Calculated properties

Q: What does HSE give for a free-standing 2D crystal of Ga2Te3 (on the lattice of In2Te3) (remark: doubtful: this k-mesh is coarse for a metal)?
A: The work function is 5.69 eV.

Task: estimate the r²SCAN result for CsCl-type InRh (Pm-3m) (remark: without LO-TO splitting).
Answer: top optical phonon 176 cm⁻¹

Task: estimate the HSE result for Pb2Zn2S3Se (P3m1) (on the lattice of Cd2Zn2S3Se).
Answer: calculated smallest direct gap 1.721 eV

Q: What does GGA-PBE give for La2CuAl (#123) (-1% uniaxial strain along [001])?
A: The volume is 25.9 Å³ per atom.

Q: What does GGA-PBE give for Al2Cu (#164)?
A: The lowest optical phonon at the zone centre (negative if imaginary) is 158.2 cm⁻¹.

Q: What does r2SCAN+D3(BJ) give for GeGa2Te4 (#166) (at 1.5 GPa)?
A: The density of states within about 0.2 eV of the Fermi level is 0.420 states/eV per atom.

Task: estimate the PET-MAD-S 1.6 (machine-learned potential) result for NiZnInBi (#156) (+1% biaxial strain in the (0001) plane).
Answer: volume 20.5 Å³ per atom

Q: What does r²SCAN give for LuGaO3 (P63/mmc) (on the lattice of LuAlO3)?
A: The hole mass (harmonic mean over directions) is 1.204 m_e.

Q: What does rSCAN give for β-CrPO4 (-1.5% biaxial strain in the (001) plane) (remark: not the ground state)?
A: The net moment is 0.50 μB per atom.

Q: What does HSE give for AgBiNCl (#160)?
A: The calculated smallest direct gap is 2.088 eV.

Task: estimate the rSCAN result for full-Heusler LiPd2Si.
Answer: volume 13.0 Å³ per atom

Task: estimate the PET-OMAD-S (machine-learned potential) result for ordered In0.5Ga0.5As (#156).
Answer: elastic constant C44 25.42 GPa